Simulation summary

Li3MnV(PO4)2F2 (space group P-1) by r2SCAN+U => mean net atomic charge of Li from Bader analysis 0.91 e, mean net atomic charge of Mn from Bader analysis 1.62 e, mean net atomic charge of V from Bader analysis 2.06 e, mean net atomic charge of P from Bader analysis 3.88 e, mean net atomic charge of O from Bader analysis -1.56 e, mean net atomic charge of F from Bader analysis -0.83 e
Ru₄Rh₃Pt₂ (space group C2/m) by r²SCAN => mean net atomic charge of Ru from Bader analysis 0.22 e, mean net atomic charge of Rh from Bader analysis -0.04 e, mean net atomic charge of Pt from Bader analysis -0.38 e
Rh2Te2IBr (space group Cm) by r2SCAN+rVV10 => mean net atomic charge of Rh from Bader analysis 0.04 e, mean net atomic charge of Te from Bader analysis 0.27 e, mean net atomic charge of I from Bader analysis -0.19 e, mean net atomic charge of Br from Bader analysis -0.43 e
Pt₂Sn (space group Pnma) by r²SCAN => mean net atomic charge of Pt from Bader analysis -0.55 e, mean net atomic charge of Sn from Bader analysis 1.10 e
TlMoCl₆ (space group R3̄m) by r2SCAN+U+rVV10 => mean net atomic charge of Tl from Bader analysis 0.82 e, mean net atomic charge of Mo from Bader analysis 2.17 e, mean net atomic charge of Cl from Bader analysis -0.50 e
Cs2CdZnCl6 (space group Fm-3m) by r2SCAN+rVV10 => mean net atomic charge of Cs from Bader analysis 0.87 e, mean net atomic charge of Cd from Bader analysis 1.24 e, mean net atomic charge of Zn from Bader analysis 1.25 e, mean net atomic charge of Cl from Bader analysis -0.71 e
TiNbS₄ (space group C2/m) by r2SCAN+rVV10 => mean net atomic charge of Ti from Bader analysis 1.80 e, mean net atomic charge of Nb from Bader analysis 1.91 e, mean net atomic charge of S from Bader analysis -0.93 e
MgRuSbO6 (space group P42nm) by r²SCAN => mean net atomic charge of Mg from Bader analysis 1.77 e, mean net atomic charge of Ru from Bader analysis 2.22 e, mean net atomic charge of Sb from Bader analysis 3.09 e, mean net atomic charge of O from Bader analysis -1.18 e
Ca2Au3ZnSn4 (space group P-4m2) by r²SCAN => mean net atomic charge of Ca from Bader analysis 1.46 e, mean net atomic charge of Au from Bader analysis -1.12 e, mean net atomic charge of Zn from Bader analysis 0.10 e, mean net atomic charge of Sn from Bader analysis 0.08 e
Mg₄NiRh (space group P4/mmm) by r²SCAN => mean net atomic charge of Mg from Bader analysis 1.43 e, mean net atomic charge of Ni from Bader analysis -2.78 e, mean net atomic charge of Rh from Bader analysis -2.96 e
Rb6HgBr8 (space group R-3) by r2SCAN+rVV10 => mean net atomic charge of Rb from Bader analysis 0.84 e, mean net atomic charge of Hg from Bader analysis 0.78 e, mean net atomic charge of Br from Bader analysis -0.73 e
ScTi₂AuN (space group P4/mmm) by r²SCAN => mean net atomic charge of Sc from Bader analysis 1.63 e, mean net atomic charge of Ti from Bader analysis 1.44 e, mean net atomic charge of Au from Bader analysis -2.50 e, mean net atomic charge of N from Bader analysis -2.01 e
ScZn₂Al (space group P4/mmm) by r²SCAN => mean net atomic charge of Sc from Bader analysis 1.40 e, mean net atomic charge of Zn from Bader analysis -0.69 e, mean net atomic charge of Al from Bader analysis -0.03 e
La₆CoCu₂ (space group P2₁/c) by r²SCAN => mean net atomic charge of La from Bader analysis 0.78 e, mean net atomic charge of Co from Bader analysis -1.50 e, mean net atomic charge of Cu from Bader analysis -1.60 e
Zn2Si2AsP3 (space group C2) by r²SCAN => mean net atomic charge of Zn from Bader analysis 0.65 e, mean net atomic charge of Si from Bader analysis 1.96 e, mean net atomic charge of As from Bader analysis -1.06 e, mean net atomic charge of P from Bader analysis -1.39 e
Gd₂CuGa₃ (space group P3m1) by r²SCAN => mean net atomic charge of Gd from Bader analysis 1.46 e, mean net atomic charge of Cu from Bader analysis -0.74 e, mean net atomic charge of Ga from Bader analysis -0.73 e